At the DFT (PBE) level, tetragonal NiCoFe$_{2}$(110) (space group P4/mmm) (8.1 Å thick film) (remark: doubtful: it includes the strain energy of another functional's geometry) shows a surface energy of 2.10 J/m².

At the SevenNet-l3i5 (machine-learned potential) level, the (10-10) surface of NiAl (space group R-3m) (7.1 Å film) shows a surface energy of 1.49 J/m².